Calculated properties

(001) Cu$_{5}$CoY$_{6}$ surface [Immm], d$_{slab}$ = 21.6 Å by r²SCAN+rVV10 → work function 3.3 eV
Na2BiSbTe4 [P2/m], Si substituting for Sb, 1 in 4 by r2SCAN → lattice constant a 7.635 Å, lattice constant b 4.405 Å, lattice constant c 8.000 Å, mean distance from the doped site to its 6 nearest neighbours 2.884 Å, change in volume per atom -1.614 %
Sn$_{3}$Pd$_{7}$Mn$_{2}$ [I4/mmm] by r2SCAN → density of states within about 0.4 eV of the Fermi level 0.394 states/eV per atom, spin polarisation near the Fermi level -5.82 %, largest spin moment on one atom 4.283 μB
ordered TaAs$_{1.5}$P$_{0.5}$ [C2/m], Sb atom occupying an As lattice site (8-fold site), substituted fraction x = 1/18 by r2SCAN → density of states within about 0.4 eV of the Fermi level 0.128 states/eV per atom